Computed values

## amorphous InGaZnO4 (cooled at 270 K/ps), O atom (bonded to 2 In and 2 Ga at 1.85 to 2.48 Å), defect-free, quenched sample 6
HSE06 on r²SCAN geometries results
remark: such values missed their lab check; a learned potential made the glass
¹⁷O quadrupolar coupling constant C_Q: -2.18 MHz

## lanthanum interstitial in amorphous ZrO2, Fermi level at mid-gap
HSE06 on r²SCAN geometries results
remark: not checked against measurements; a learned potential made the glass; this method may prefer other sites
stable charge state q: 3 e

## TiN (100), bare, reaction RuCp2 → C10H9Ru* + H* (by C-H scission, on the surface's metal atoms; RuCp2 = bis(cyclopentadienyl)ruthenium) at a full inhibitor layer of 3-hexyne (bound by hexyne → C6H9* + ½ H2; 2.8 per nm²), 1.78 nm² cell
optB88-vdW//r²SCAN+rVV10 results
remark: not checked against measurements; a higher saddle may lie on the way; an unconfirmed saddle
ΔE‡ relative to the separated reactants: 2.20 eV
change in transition-state energy on inhibition, inhibited minus uninhibited, most favourable site on each surface: 1.52 eV

## (Al, Cl) co-doped rutile TiO2 with 1 Al replacing Ti and 1 Cl replacing O in 16 formula units, lowest arrangement found, stress-free, space group Cm, the ideal rutile cell's axes a ≤ b
r²SCAN+rVV10 results
remark: this method missed its lab check; the rutile cell can't hold a distortion that may lower it; the cell is polar, so this may be a frozen ferroelectric's response; undoped rutile TiO2 comes out much too soft
soft-mode wavenumber along a: 76 cm^-1
frequency of the b-polarised soft phonon: 76 cm^-1
soft-mode frequency ω_s in the c direction: 37 cm^-1
relative contribution of the soft mode to the lattice dielectric constant along a: 0.22
relative weight of the soft mode in the phonon part of the permittivity (E ∥ b): 0.22
soft-mode fraction of the ionic dielectric constant along c: 0.77

## monoclinic HfO2(001) hydroxylated to 7.6 bridged OH groups/nm², N atom (in C9H24HfN3; bonded to 2 C and Hf; one of 2 alike) of the adsorbed product of the step O-H* + Hf(NEtMe)4 → O-Hf(NEtMe)3* + HNEtMe, coverage 0.95 per nm²
HSE06 ΔSCF on r²SCAN+rVV10 geometries results
remark: not checked against measurements; the product may have lower forms
change in N 1s binding energy from its value for N bonded to 2 C and one Hf in tetrakis(ethylmethylamido)hafnium(IV) vapour: -0.46 eV

## α-cristobalite SiO2(101) with 4.9 single silanols per nm², etch step (*O)3SiBr + HF(g) → (*O)3SiF + HBr(g) (HF replacing Br), 1.63 nm² cell
r²SCAN+rVV10 results
Si-F distance at the transition state (a bond that the reaction forms): 1.93 Å
Br-H distance at the transition state (a bond that the reaction forms): 1.85 Å
scissile F–H bond length in the transition structure: 1.02 Å
scissile Si–Br bond length in the transition structure: 2.70 Å

## gaseous Zn(O2CH)2⁺, doublet, rearranged, cation of: bis(formato)zinc
ωB97X-D3(BJ) results
shortest Zn–O interatomic distance: 1.914 Å

## zinc-blende aluminum monophosphide (#216), N interstitial defect
r2SCAN results
nearest-neighbor N-P distance (charge state +2): 1.65 Å
nearest-neighbor N-P distance (charge state 0): 1.66 Å
nearest-neighbor N-P distance (charge state -1): 1.72 Å